Computed values

According to B3LYP-D4/C-PCM with no outer waters, [Fe(C<sub>6</sub>H<sub>5</sub>O<sub>7</sub>)(H<sub>2</sub>O)<sub>3</sub>](aq) (octahedral, sextet, ligand bound by 1 alcohol O and 2 carboxyl O, protonated at carboxyl O; ligand, in any protonation state: citrate) has a highest harmonic vibrational frequency of 3820 1/cm.

At the B3LYP-D4/C-PCM with no outer waters level, [RuO<sub>2</sub>(H<sub>2</sub>O)<sub>4</sub>]2+ in water (spin-1 octahedral complex) shows a highest harmonic vibrational frequency of 3785 1/cm.

At the B3LYP-D4/C-PCM with no outer waters level, aqueous [Ga(CH5N)(H2O)5]³⁺ (octahedral, singlet, ligand bound by 1 amine N; ligand, in any protonation state: methylamine) shows a highest harmonic vibrational frequency of 3792 1/cm.

According to B3LYP-D4/C-PCM with no outer waters, the monocation [AuBr<sub>2</sub>(H<sub>2</sub>O)<sub>2</sub>]⁺ in water solution (square planar, S = 0) has a highest harmonic vibrational frequency of 3737 1/cm.

At the B3LYP-D4/C-PCM with no outer waters level, aqueous [VOCl2(OH)(H2O)2] (distorted octahedral, singlet) shows a highest harmonic vibrational frequency of 3830 1/cm.

According to B3LYP-D4/C-PCM with no outer waters, the monocation [Au(C<sub>2</sub>O<sub>4</sub>)(H<sub>2</sub>O)<sub>2</sub>]⁺ in water solution (square planar, singlet, ligand bound by 2 carboxyl O; ligand, in any protonation state: oxalate) has a highest harmonic vibrational frequency of 3721 1/cm.

According to B3LYP-D4/C-PCM with no outer waters, the monocation [Mn(OH)(H<sub>2</sub>O)<sub>5</sub>]⁺ in water solution (octahedral structure, 2S + 1 = 6) has a highest harmonic vibrational frequency of 3835 1/cm.

At the B3LYP-D4/C-PCM with no outer waters level, [Zn(C<sub>7</sub>H<sub>6</sub>N<sub>2</sub>)(H<sub>2</sub>O)<sub>5</sub>]2+ in water (octahedral, singlet, ligand bound by 1 ring N, protonated at ring N; ligand, in any protonation state: benzimidazole) shows a highest harmonic vibrational frequency of 3828 1/cm.

According to B3LYP-D4/C-PCM with no outer waters, [Cu(P<sub>2</sub>O<sub>7</sub>)(H<sub>2</sub>O)<sub>4</sub>]²⁻(aq) (octahedral, doublet, ligand bound by 2 phosphoryl O; ligand, in any protonation state: pyrophosphate) has a highest harmonic vibrational frequency of 3822 1/cm.

At the B3LYP-D4/C-PCM with no outer waters level, the monocation [Au(NH<sub>3</sub>)<sub>2</sub>]⁺ in water solution (linear singlet complex) shows a highest harmonic vibrational frequency of 3542 1/cm.

According to B3LYP-D4/C-PCM with no outer waters, [MoO(H<sub>2</sub>O)<sub>5</sub>]2+ in water (singlet state, distorted octahedral geometry) has a highest harmonic vibrational frequency of 3824 1/cm.

At the B3LYP-D4/C-PCM with no outer waters level, [TaOF(OH)<sub>4</sub>]²⁻(aq) (oct., spin mult. 1) shows a highest harmonic vibrational frequency of 3822 1/cm.

According to B3LYP-D4/C-PCM with no outer waters, the complex ion [Ti(H<sub>2</sub>O)<sub>7</sub>]⁴⁺ dissolved in water (capped trigonal prismatic, singlet) has a highest harmonic vibrational frequency of 3762 1/cm.

According to B3LYP-D4/C-PCM with no outer waters, [Cu(SO<sub>4</sub>)(H<sub>2</sub>O)<sub>5</sub>](aq) (octahedral, doublet, ligand bound by 1 sulfuryl O; ligand, in any protonation state: sulfate) has a highest harmonic vibrational frequency of 3844 1/cm.

At the B3LYP-D4/C-PCM with no outer waters level, aqueous C5H10NO2⁺ (singlet, protonated at amine N and carboxyl O; ligand, in any protonation state: L-prolinate) shows a highest harmonic vibrational frequency of 3685 1/cm.

At the B3LYP-D4/C-PCM with no outer waters level, [Ru(NH<sub>2</sub>OH)<sub>2</sub>(H<sub>2</sub>O)<sub>4</sub>]2+ in water (octahedral, singlet, ligand bound by 2 amine N, protonated at O on N ×2; ligand, in any protonation state: hydroxylamine) shows a highest harmonic vibrational frequency of 3810 1/cm.

At the B3LYP-D4/C-PCM with no outer waters level, the monocation [Ta(OH)<sub>4</sub>(H<sub>2</sub>O)<sub>2</sub>]⁺ in water solution (singlet state, distorted octahedral geometry) shows a highest harmonic vibrational frequency of 3823 1/cm.

According to B3LYP-D4/C-PCM with no outer waters, the monocation [Cr(OH)(H<sub>2</sub>O)<sub>4</sub>]⁺ in water solution (square pyramidal, quintet) has a highest harmonic vibrational frequency of 3835 1/cm.

At the B3LYP-D4/C-PCM with no outer waters level, [Ru(CH<sub>5</sub>N)(H<sub>2</sub>O)<sub>5</sub>]³⁺ dissolved in water (octahedral, doublet, ligand bound by 1 amine N; ligand, in any protonation state: methylamine) shows a highest harmonic vibrational frequency of 3786 1/cm.

According to B3LYP-D4/C-PCM with no outer waters, the monocation [Cd(H<sub>3</sub>SiO<sub>4</sub>)(H<sub>2</sub>O)<sub>5</sub>]⁺ in water solution (octahedral, singlet, ligand bound by 1 O, protonated at O ×3; ligand, in any protonation state: silicate) has a highest harmonic vibrational frequency of 3830 1/cm.

At the B3LYP-D4/C-PCM with no outer waters level, the aqueous species NbO(H<sub>3</sub>SiO<sub>4</sub>)(OH)<sub>3</sub>(H<sub>2</sub>O)⁻ (distorted octahedral, singlet, ligand bound by 1 O, protonated at O ×3; ligand, in any protonation state: silicate) shows a highest harmonic vibrational frequency of 3833 1/cm.

According to B3LYP-D4/C-PCM with no outer waters, the monocation [Fe(NH<sub>2</sub>OH)(OH)(H<sub>2</sub>O)<sub>4</sub>]⁺ in water solution (octahedral, quintet, ligand bound by 1 amine N, protonated at O on N; ligand, in any protonation state: hydroxylamine) has a highest harmonic vibrational frequency of 3834 1/cm.

According to B3LYP-D4/C-PCM with no outer waters, the monocation [Zn(C<sub>2</sub>H<sub>2</sub>N<sub>3</sub>)(H<sub>2</sub>O)<sub>5</sub>]⁺ in water solution (octahedral, singlet, ligand bound by 1 ring N; ligand, in any protonation state: 1,2,3-triazole) has a highest harmonic vibrational frequency of 3825 1/cm.

According to B3LYP-D4/C-PCM with no outer waters, [Ru(C<sub>3</sub>H<sub>4</sub>N<sub>2</sub>)<sub>2</sub>(H<sub>2</sub>O)<sub>4</sub>]³⁺ dissolved in water (octahedral, doublet, ligand bound by 2 ring N, protonated at ring N ×2; ligand, in any protonation state: imidazole) has a highest harmonic vibrational frequency of 3793 1/cm.